Computed values

crystal	symmetry	theory	result
Nb$_{3}$Pd$_{2}$Te	I4/mmm	r2SCAN	volume 20.2 A^3/atom
GeMo$_{2}$O$_{6}$	P4$_{2}$/mnm	r2SCAN	maximum local magnetic moment 0.48 μB; magnetic polarization J 0.00 T; energy of the lowest non-ferromagnetic order relative to the ferromagnetic state -26 meV per magnetic atom
Rb3Hf2I7	C2/c	r²SCAN+rVV10	bulk modulus B 16 GPa
Hg6Ta3Pd2S6	P321	r2SCAN	formation enthalpy -0.65 eV atom⁻¹